First-principles data

Crystal	Case	Method	Remark	Segregation energy from the ninth to the sixth atomic layer, negative if favourable [eV]	Segregation energy from the ninth atomic layer to the top atomic layer, with that site's H gone to the gas as ½ H2 (negative if favourable) [eV]
Si(001)-(2×1):H at an in-plane strain of +3.0%	neutral Al atom on Si's site, 2.51 nm² simulation cell	RPBE//r²SCAN+rVV10	r2SCAN+rVV10 missed its lab check	-0.01	-0.23